Simulation summary

r²SCAN gives rhombohedral AgCa<sub>2</sub>Cl<sub>6</sub>Li in R3 (+2% biaxial strain in the (0001) plane) a conduction-band effective mass of 0.53 m_e.
PET-OMAD-S (machine-learned potential) predicts that rhombohedral As<sub>2</sub>In<sub>5</sub>N<sub>2</sub>Sb in R3m has an E<sub>f</sub> of 0.15 eV/atom.
PBEsol+SOC predicts that trigonal Co<sub>3</sub>Mn<sub>2</sub>Sn in P-3m1 has a mean density of states in a window of roughly ±0.2 eV centred on E<sub>F</sub> of 0.407 states/eV per atom, a largest local magnetic moment (spin contribution) of 3.017 Bohr magnetons and a maximum absolute local orbital moment of 0.032 Bohr magnetons.
r²SCAN predicts that monoclinic Ge<sub>6</sub>SSe<sub>4</sub>Te in Cm has a directionally averaged hole effective mass (harmonic mean) of 0.195 m_e.
HSE06+BSE predicts that orthorhombic HfO<sub>2</sub> in Pmn2<sub>1</sub> has an E<sub>B</sub> of the lowest-lying direct exciton of 0.639 eV, an excitation energy of the lowest-lying bright excitonic state of 5.395 eV and a RI at 589 nm (incl. excitons) of 2.235. Experimentally, HfO2 (phase not stated) has a refractive index of 1.95 (infrared).
PET-OMat-S (machine-learned potential) predicts that rhombohedral AgAl<sub>2</sub>CuHg<sub>4</sub> in R-3m has an E<sub>f</sub> of 0.20 eV/atom.
MACE-MPA-0 (machine-learned potential) predicts that cubic AuBa<sub>2</sub>ScSe<sub>6</sub> in Fm-3m has a minimum optical phonon frequency ω<sub>min</sub> at the Γ point (imaginary modes negative) of -59.88 cm^-1.
MVS gives trigonal F<sub>6</sub>GeMg in P-31c a conduction-band effective mass of 0.63 m_e.
GAM gives Hf2CoCu3Al2 in P3m1 (+0.8% uniaxial strain along [11-20]) a mean density of states in a window of roughly ±0.2 eV centred on E<sub>F</sub> of 0.583 states/eV per atom, an energy difference ΔE with respect to the unstrained lattice of 0.520 meV atom⁻¹ and an axial stress under uniaxial loading (tensile positive) of 1.519 GPa.
r2SCAN+SOC gives monoclinic AlGa<sub>2</sub>HfZn<sub>3</sub> in C2/c (remark: doubtful: it includes the strain energy of another functional's geometry) an energy relative to the C2/m ordering with 67% unlike pairs of 1.317 meV atom⁻¹.
LDA gives tetragonal CoGa<sub>4</sub>Sc<sub>5</sub> in P4/mmm a calculated VBM–CBM gap of 0.00 eV.
G0W0+BSE predicts that rhombohedral B<sub>4</sub>CCl<sub>6</sub>O in R3m has an E<sub>B</sub> of the lowest-lying direct exciton of 2.477 eV, an excitation energy of the lowest-lying bright excitonic state of 5.142 eV and a RI at 589 nm (incl. excitons) of 1.670.
PBEsol+D3 predicts that tetragonal GeK<sub>2</sub>MgS<sub>4</sub> in I-42m has an average volume per atom of 22.5 A^3/atom.
HSE06+D3(BJ) predicts that Hf2SnS4Se2 in P3m1 (+1.5% biaxial strain in the (0001) plane) has a calculated VBM–CBM gap of 1.44 eV.
LDA predicts that tetragonal ordered Mg<sub>0.25</sub>Cd<sub>0.5</sub>Zn<sub>0.25</sub>Te in P-42m has an average volume per atom of 30.9 A^3/atom.
HSE06 predicts that orthorhombic FeS<sub>3</sub>U in Cmcm has a largest local magnetic moment (spin contribution) of 1.825 Bohr magnetons.
r²SCAN predicts that hexagonal AsC<sub>2</sub>GaMn<sub>4</sub> in P-6m2 (remark: doubtful: two programs disagree under PBEsol) has an E<sub>f</sub> of -0.12 eV/atom.
LDA gives monoclinic BrI<sub>2</sub>Na<sub>3</sub> in Cm (P1 order) (remark: doubtful: it includes the strain energy of another functional's geometry) a total energy with respect to the Imm2-ordered phase of 1.748 meV atom⁻¹.
EAM (force field) gives MoPt3Cu2 in P4/mmm (+1% biaxial strain in the (001) plane) an average volume per atom of 13.8 A^3/atom.
GFN1-xTB (tight binding) gives trigonal AsGa<sub>4</sub>NP<sub>2</sub> in P3m1 (P3m1 order with 10% unlike pairs) an average volume per atom of 20.6 A^3/atom.
GFN1-xTB (tight binding) predicts that rhombohedral CGe in R3m has a conduction-band effective mass of 0.35 m_e.
r²SCAN gives tetragonal CrRu<sub>5</sub>Si<sub>4</sub> in P4/mmm (remark: not the ground state) an average volume per atom of 12.6 A^3/atom.
r²SCAN gives orthorhombic BiInSn in Pnma (+1.5% biaxial strain in the (010) plane, other dimensions held) an average distance from each atom to its closest neighbor of 3.200 Å, a smallest first-neighbour distance of bismuth of 3.164 Å and a longest Bi bond length in the first coordination shell of 3.961 Å.
PET-MAD-S 1.6+D3(BJ) (machine-learned potential) predicts that triclinic C<sub>28</sub>H<sub>14</sub>I<sub>2</sub>N<sub>4</sub> in P-1 (remark: doubtful: it relaxed to a cell whose proportions differ from the given one's by over 8%; without LO-TO splitting) has a highest optical phonon frequency at Γ of 3196 cm^-1.